formula & symmetry & case & theory & remark & result \\
\hline
orthorhombic CuMgVO$_4$ & Cmcm, no. 63 & fluorine dopant on an oxygen site, at (0.25, 0.02, 0.25), Wyckoff 8g, synthesis conditions most conducive to this defect & r2SCAN with HSE06 band edges & further charges may be stable & defect formation energy at mid-gap 1.50 eV \\
(014)-oriented triclinic PtSi$_3$P$_2$ surface & P1, no. 1 & outermost layer Si$_{0.5}$P$_{0.5}$ (out of PtSi$_3$P$_2$), subsurface PtSi$_3$P$_2$, from the bulk band edges & DFT-r2SCAN & - & electron affinity χ 4.80 eV \\
rhombohedral HgInAsSe & R3m, no. 160 & nitrogen dopant on a selenium site & r2SCAN+rVV10 with HSE06 band edges & - & transition level ε(0/1-) measured from the VBM 0.02 eV; transition level ε(0/1-) measured down from the CBM 0.18 eV \\
(100)-oriented monoclinic AuGa$_5$Te$_8$ surface & C2, no. 5 & outermost layer a half layer of Te, subsurface Ga & r2SCAN+rVV10 & - & displacement of surface tellurium atoms away from the middle of the slab -0.03 angstrom \\
monoclinic K$_2$Ag$_4$S$_3$ & C2/m, no. 12 & iron dopant on a silver site, Wyckoff site 4i, x = 0.49, y = 0, z = 0.62 & r2SCAN with HSE06 band edges & further charges may be stable & number of unpaired electrons per defect of charge +2 5; number of unpaired electrons per defect of charge +1 4 \\
rhombohedral Ba$_7$Zr(BO$_3$)$_6$ & R$\bar{3}$, no. 148 & holmium dopant on a barium site, Wyckoff position 3a (0, 0, 0) & r2SCAN with HSE06 band edges & further charges may be stable & zero-phonon line for hole capture in charge state 0 4.47 eV; relaxation energy for hole capture in charge state 0 1.25 eV; ⟨ħω⟩ (h⁺ capture, initial q = 0) 80 meV; lower limit on the Huang–Rhys factor for hole capture by a center of charge 0 15.7; crossing-point barrier for nonradiative multiphonon hole capture by the center in charge state 0 2.09 eV; vertical emission energy for radiative hole capture by the 0 state 3.23 eV \\
Sc3CoGa5 & P-62m & dilute Ir solute & DFT-r2SCAN & it replaces Co; with a chemical potential of -0.62 eV for the replaced atom & dissolution energy from the elemental solute -2.03 eV \\
wurtzite GaN & P63mc & Sc on Ga's site next to Si on Ga's site & DFT-r2SCAN & - & lowest energy found at a separation of 4.5 Å relative to the nearest-neighbor pair (charge state +1) 0.09 eV \\